Formula	Space group	Case	Method	Result
Mo7W5	P2/m	neutral W vacancy (site 4 of 4), supercell size: 24 atoms	mBEEF	N(E) within ~0.4 eV of E_F 0.568 states/eV per atom
ZnAg4Mg2Ba(11-20) surface	R-3m	film thickness 4.6 Å	DFT-r2SCAN	surface energy per unit area 0.70 J/m²
In8GaSn6	R-3	Mg substituting for In (13-fold site), 1 in 16	DFT-r2SCAN	N(E) within ~0.4 eV of E_F 0.450 states/eV per atom
Ni9TiSc2	P4/mmm	neutral B in an interstitial position, 48-atom simulation cell, with respect to the elemental phases	DFT-r2SCAN	ΔE_f -2.23 eV